Calculated properties

crystal	system	theory	remark	change in E$_{ads}$ with respect to the pristine surface (positive = less strongly bound) [eV]
PF$_3$ adsorbed on Rh(111) already carrying 5.1 P adatoms per square nanometre	cell cross-section 1.57 nm^2	rev-vdW-DF2	this method missed its lab check on clean surfaces; the surface itself rearranges; the clean surface's cell may differ in width	0.36
H$_2$ adsorbed on Mo(110) already carrying 8.9 Cl adatoms per square nanometre	cell cross-section 1.12 nm^2	RPBE//rev-vdW-DF2	the same calculation in rev-vdW-DF2 missed its lab check on clean surfaces; it may split as it lands; it binds differently on the clean surface	0.26
N$_2$H$_4$* on Ru(0001) at an acac precoverage of 1.9 nm⁻²	1.59 nm² cell, acac: acetylacetonate	rev-vdW-DF2	this method missed its lab check on clean surfaces; the clean surface's cell may differ in width	-0.54
NH$_2$NH adsorbate on Ir(111) with an existing adlayer of 1.9 C5H4Me per nm²	cell cross-section 1.61 nm^2	RPBE//rev-vdW-DF2	the same calculation in rev-vdW-DF2 missed its lab check on clean surfaces; the clean surface's cell may differ in width	0.66